Simulation summary

1. K2BaUI8 (P2/m): r²SCAN+U K 3p orbital occupancy per atom 6.0, band center ε_3p − E_VBM of occupied K states -12.83 eV, Ba 5p orbital occupancy per atom 6.0, band center ε_5p − E_VBM of occupied Ba states -12.48 eV, U 6d orbital occupancy per atom 2.4, U 5f orbital occupancy per atom 2.8
2. Y3Zr3TaN8 (R-3m): r2SCAN N 2p orbital occupancy per atom 4.1, EF-referenced center of mass of the occupied N 2p partial DOS -4.12 eV
3. TlZnAlF6 (Imma): r2SCAN Tl 6s orbital occupancy per atom 1.9, band center ε_6s − E_VBM of occupied Tl states -2.03 eV, Tl 6p orbital occupancy per atom 0.3, band center ε_6p − E_VBM of occupied Tl states -2.96 eV, Zn 3d orbital occupancy per atom 10, band center ε_3d − E_VBM of occupied Zn states -2.78 eV
4. Y2PtCu (Pmc21): r2SCAN Y 4d orbital occupancy per atom 2.1, EF-referenced center of mass of the occupied Y 4d partial DOS -2.30 eV, Pt 5d orbital occupancy per atom 9.0, EF-referenced center of mass of the occupied Pt 5d partial DOS -3.64 eV, Cu 3d orbital occupancy per atom 9.7, EF-referenced center of mass of the occupied Cu 3d partial DOS -3.24 eV
5. ZnSiP (C2/m): r2SCAN Zn 3d orbital occupancy per atom 10, EF-referenced center of mass of the occupied Zn 3d partial DOS -7.83 eV, Si 3p orbital occupancy per atom 2.7, EF-referenced center of mass of the occupied Si 3p partial DOS -4.78 eV, P 3p orbital occupancy per atom 4.4, EF-referenced center of mass of the occupied P 3p partial DOS -3.84 eV
6. ScGaO3 (R-3): r2SCAN Sc 3d orbital occupancy per atom 1.2, band center ε_3d − E_VBM of occupied Sc states -2.24 eV, Ga 4s orbital occupancy per atom 0.5, band center ε_4s − E_VBM of occupied Ga states -5.22 eV, Ga 4p orbital occupancy per atom 0.7, band center ε_4p − E_VBM of occupied Ga states -3.16 eV
7. NaScSn2F8 (P-1): r²SCAN+rVV10 F 2p orbital occupancy per atom 5.6, band center ε_2p − E_VBM of occupied F states -3.73 eV
8. AgZn6Al5 (C2/m): r2SCAN Ag 4d orbital occupancy per atom 9.8, EF-referenced center of mass of the occupied Ag 4d partial DOS -5.94 eV, Zn 3d orbital occupancy per atom 10, EF-referenced center of mass of the occupied Zn 3d partial DOS -7.92 eV, Al 3p orbital occupancy per atom 2.7, EF-referenced center of mass of the occupied Al 3p partial DOS -4.46 eV